Compound  Space group  System  Theory  Remark  ΔE_f [eV]
La2PtPd5  Pbam  neutral La vacancy, 32-atom cell, from the pure elements  SevenNet-l3i5 (machine-learned potential)  -  4.48
Al2GaSc2N5  R3m  neutral missing nitrogen atom (v(N)) (site 4 of 5), 40-atom cell, from the pure elements  PET-OMat-S (machine-learned potential)  -  4.00
Mo3NbTi4C4  R3m  neutral niobium on the titanium site (Nb(Ti)) (site 2 of 2), 24-atom cell, from the pure elements  DFT (PBEsol)  -  0.39
Al4Ga3InAs8  C2  neutral missing aluminum atom (v(Al)) (site 1 of 3), 32-atom cell, from the pure elements  PET-MAD-S 1.6 (machine-learned potential)  -  4.04
Hf3ZrN4  R3m  neutral Zr vacancy, 32-atom cell, from the pure elements  DFT (PBEsol)  -  3.65
AlGa4AsSb4  Cm  neutral missing gallium atom (v(Ga)) (site 2 of 4), 30-atom cell, from the pure elements  r2SCAN meta-GGA  -  2.81
Zn4Pt5Zr  P4/mmm  neutral missing zinc atom (v(Zn)) (site 1 of 2), 40-atom cell, from the pure elements  r2SCAN+rVV10+SOC  doubtful: it includes the strain energy of another functional's geometry  1.81
YbBi2O4I  P4/mmm  neutral O vacancy, 32-atom cell, from the pure elements  TM  doubtful: it includes the strain energy of another functional's geometry  -0.01
Pu2O3 (plutonium(III) oxide)  P-3m1  neutral missing plutonium atom (v(Pu)), 30-atom cell, O-rich  SevenNet-l3i5 (machine-learned potential)  -  -4.36
Zn2HgSTe2  P3m1  neutral missing tellurium atom (v(Te)) (next to 3 Hg and 1 Zn), 24-atom cell, from the pure elements  DFT-LDA  -  0.92
CrTiC  R3m  neutral missing chromium atom (v(Cr)), 36-atom cell, from the pure elements  r2SCAN+rVV10  -  2.03
Pb4S2SeTe  Pm  neutral missing lead atom (v(Pb)) (next to 1 S, 4 Se and 1 Te), 32-atom cell, from the pure elements  SevenNet-0 (machine-learned potential)  doubtful: it includes the strain energy of another functional's geometry  1.20
MgAu6Zn5  C2/m  neutral Zn vacancy (site 2 of 3), 24-atom cell, from the pure elements  BEEF-vdW  doubtful: it includes the strain energy of another functional's geometry  0.09
CaCu4In  F-43m  neutral N interstitial, 24-atom cell, from the pure elements  HSE06 hybrid DFT  doubtful: it includes the strain energy of another functional's geometry  1.66
MnPt4PdAs  P4/mmm  neutral Pt-on-Pd antisite, 28-atom cell, from the pure elements  PET-OMat-S (machine-learned potential)  -  -0.02
Sn2Si6C7Ge  Cm  neutral Si vacancy (site 6 of 6), 32-atom cell, from the pure elements  r2SCAN meta-GGA  doubtful: the cell, or its vacuum, may be too small for this result  5.58
Ga2Al5As7  R3m  neutral As vacancy (site 2 of 7), 42-atom cell, from the pure elements  TPSS  doubtful: it includes the strain energy of another functional's geometry  3.10
AlMoNbC  P63mc  neutral missing aluminum atom (v(Al)), 32-atom cell, from the pure elements  PET-MAD-S 1.6 (machine-learned potential)  -  3.02
Mg7Sb  P-6m2  neutral missing magnesium atom (v(Mg)) (site 3 of 3), 48-atom cell, Mg-rich  r2SCAN+D3(BJ)  doubtful: it includes the strain energy of another functional's geometry  0.73
Al2GaIn5As8  Pm  neutral missing indium atom (v(In)) (site 5 of 5), 32-atom cell, from the pure elements  TM  doubtful: it includes the strain energy of another functional's geometry  3.14
Zr4NbCN4  R-3m  neutral C-on-N antisite (next to 6 Zr), 30-atom cell, from the pure elements  DFT (PBEsol)  doubtful: it relaxed to a cell whose proportions differ from the given one's by over 8%  1.89
SrPdRhGe2  P4/nmm  neutral N interstitial, 30-atom cell, from the pure elements  r2SCAN+SOC  doubtful: it includes the strain energy of another functional's geometry  0.85
PtSSe  P3m1  neutral selenium self-interstitial (Se(i)), 36-atom cell, from the pure elements  rev-vdW-DF2  -  1.74
AlZnNb4C2  P-6m2  neutral missing niobium atom (v(Nb)) (site 1 of 2), 32-atom cell, from the pure elements  MS1  doubtful: it includes the strain energy of another functional's geometry  3.93
NiFeCs2C6N6  Fm-3m  neutral nitrogen on the carbon site (N(C)), 32-atom cell, from the pure elements  r2SCAN+rVV10  -  1.43
TaZrHf3S10  P3m1  neutral missing sulfur atom (v(S)) (site 5 of 10), 45-atom cell, from the pure elements  rVV10  -  3.60
Al7P3As4  R3m  neutral missing arsenic atom (v(As)) (site 4 of 4), 42-atom cell, from the pure elements  rMS-RPBEl  doubtful: it includes the strain energy of another functional's geometry  3.87
Pd3IrSc4  P4/mmm  neutral missing scandium atom (v(Sc)) (next to 8 Pd and 6 Sc), 32-atom cell, from the pure elements  PET-OMAD-S (machine-learned potential)  -  2.49
Nb11Hf  C2/m  neutral hafnium on the niobium site (Hf(Nb)) (site 2 of 5), 36-atom cell, Nb-rich  r2SCAN meta-GGA  -  -0.05
AlCr8Zr3  P3m1  neutral aluminum on the chromium site (Al(Cr)) (site 1 of 4), 36-atom cell, from the pure elements  r2SCAN meta-GGA  -  -0.90
α-PbO2-type manganese difluoride  -  neutral hydrogen interstitial defect (H(i)), 24-atom cell, F-rich  r2SCAN+rVV10  doubtful: it includes the strain energy of another functional's geometry  2.04
ZrPdSi  Pnma  neutral Si-on-Pd antisite, 24-atom cell, from the pure elements  DFT-LDA  doubtful: it includes the strain energy of another functional's geometry  1.55